{"compound": "La3BeAlS7", "space_group": "P63", "method": "r2SCAN meta-GGA", "me* [m_0]": 1.20}
{"compound": "C16H16BClFeO3", "space_group": "P-1", "method": "r2SCAN+rVV10", "me* [m_0]": 40.00}